Calculations on diffusion of the interstitial H in bulk C11b WSi2 with r²SCAN (remark: not checked against measurements) yield a migration energy barrier of 0.31 eV.